First-principles data

| formula | space group | theory | result |
|---|---|---|---|
| Zr₃NiRh₂Ga₃ | P6̄2m | DFT-r2SCAN | principal component of the electric field gradient at the zirconium site 4.51 ×10²¹ V/m²; (Vxx − Vyy)/Vzz at the Zr site 0.22; magnitude of the Zr quadrupole coupling constant 19.2 MHz; highest ν_NQR(Zr) 5.70 MHz; principal component of the electric field gradient at the nickel site 3.22 ×10²¹ V/m²; (Vxx − Vyy)/Vzz at the Ni site 0.00 |
| CaLaPt₅Ge₂ | P4/mmm | DFT-r2SCAN | ρλ along the worst axis 33.5 ×10⁻¹⁶ Ω m² |
| Sc₂Ru₃Ir | P6₃/mmc | DFT-r2SCAN | ε2^inter(0.5 eV) 51; ε2^inter(0.75 eV) 42; ε2^inter(1 eV) 51; ε2^inter(1.25 eV) 48; ε2^inter(1.5 eV) 48; ε2^inter(2 eV) 37 |
| Mg₅Pd | P4/mmm | DFT-r2SCAN | formation energy per atom -0.25 eV per atom |
| LaRhGe | I4₁md | DFT-r2SCAN | minimum Rh–Ge interatomic distance 2.45 Å; minimum La–Rh interatomic distance 3.11 Å |
| Na4Pu3SbS8 | R-3m | DFT-r2SCAN | hull distance 7 meV/atom; cohesive energy per atom 4.16 eV per atom; D_calc 5.29 g cm⁻³; DFT+SOC formation energy -1.631 eV per atom |
| WGe2 | Pnma | DFT-r2SCAN | ε2^inter(3 eV) 19; ε2^inter(5 eV) 24 |
| CsBiCdBr₆ | P312 | r2SCAN+rVV10 | electron effective mass in the ab plane 1.3 m_0; electron effective mass along c 1.6 m_0 |
| MgBeS₂ | P4̄m2 | DFT-r2SCAN | hull distance 104 meV/atom; cohesive energy per atom 4.20 eV per atom; D_calc 2.21 g cm⁻³ |
| Cs2HgTl2Te2 | C2/m | r2SCAN + spin-orbit coupling | spin-orbit-induced spin splitting in the valence band 0.00 meV; α (VB spin splitting) 0.00 eV Å; conduction-band spin splitting 0.00 meV; spin-splitting strength α in the conduction band 0.00 eV Å |
| Rb₂PbNiCl₆ | Fm3̄m | r2SCAN+U+rVV10 shifted to the HSE06 gap | refractive index extrapolated to infinite wavelength 1.88; ε∞ 3.53; index of refraction at 589 nm 1.95; Abbe value 15; direct absorption onset at α = 1 μm⁻¹ 3.43 eV; calculated absorption onset relative to the band gap 0.09 eV |
| Cs₃CoO₃ | Cmcm | r2SCAN+U+rVV10 | average atomic basin volume of cesium from Bader analysis 34.1 Å³; average atomic basin volume of cobalt from Bader analysis 14.3 Å³; average atomic basin volume of oxygen from Bader analysis 18.2 Å³ |
| SrPdZnGe₂ | I4̄m2 | DFT-r2SCAN | ρλ along the worst axis 16.6 ×10⁻¹⁶ Ω m² |
| Cs₂CeIn₂As₄ | C2/m | r2SCAN+rVV10 | me* (DOS) 13 m_0; 300 K effective density of conduction-band states NC 1.2e+21 cm⁻³; energy offset of the second conduction band from the first 0.04 eV; hole effective mass 1.3 m_0; hole density-of-states effective mass 2.7 m_0; effective density of states for holes at room temperature 1.1e+20 cm⁻³ |
| AgHgCl | Pmn21 | r2SCAN+rVV10 | m*h,a 0.16 m_0; hole mass parallel to the c-axis 0.22 m_0; hole mass along the b-axis 0.70 m_0 |
| Ti₂Ni₂Al | P4₂/mnm | DFT-r2SCAN | magnitude of the Al quadrupole coupling constant 7.31 MHz; highest ν_NQR(Al) 2.19 MHz |
| Ca₂LaAg₃ | P4/mmm | DFT-r2SCAN | free-carrier plasma energy without interband screening 4.52 eV; lowest bare plasma energy over all polarisations 3.90 eV; lowest volume plasmon energy Ep 10.26 eV; −ε1/ε2 at 633 nm 0.61; solar absorptance αs (opaque) 34 %; daylight transmittance of a 10 nm film 43 % |
| La₆Bi₂AsSe₃ | C2/m | r2SCAN+rVV10 | magnitude of the As quadrupole coupling constant 10.0 MHz; highest ν_NQR(As) 5.05 MHz |
| AgAuF₂ | R3̄m | DFT-r2SCAN | minimum Au–F interatomic distance 2.06 Å; minimum Ag–F interatomic distance 2.43 Å |
| HoPt₄In | F4̄3m | DFT-r2SCAN | Ho 5d projected DOS at the Fermi level (states/eV per Ho atom) 0.32; Pt 5d projected DOS at the Fermi level (states/eV per Pt atom) 0.46; In 5s projected DOS at the Fermi level (states/eV per In atom) 0.058; In 5p projected DOS at the Fermi level (states/eV per In atom) 0.62 |
| BiRhIrO₆ | P4₂nm | DFT-HSE06 | magnitude of the largest Ir magnetic moment within atomic spheres 0.48 μB; magnitude of the largest O magnetic moment within atomic spheres 0.11 μB |
| Pd6Au5In | Immm | DFT-r2SCAN | ε2^inter(0.5 eV) 30; ε2^inter(0.75 eV) 24; ε2^inter(1 eV) 24; ε2^inter(1.25 eV) 25; ε2^inter(1.5 eV) 26; ε2^inter(2 eV) 17 |
| HfIr₃Al₂ | P4/mmm | DFT-r2SCAN | mean Bader effective charge QB of Hf 1.73 e; mean Bader effective charge QB of Ir -2.08 e; mean Bader effective charge QB of Al 2.25 e |
| Sr₂Mn₂O₄Te | Pnma | DFT-HSE06 | calculated direct band gap 2.53 eV; calculated energy gap including spin-orbit interaction 2.51 eV |